Q: What does optB88-vdW give for AlAu₂Cu₉ in P3̄m1 (remark: doubtful: it includes the strain energy of another functional's geometry)?
A: The alloy formation enthalpy from the Pm3̄m parent compounds AuCu₃ and AlCu₃ is 14.97 meV/atom.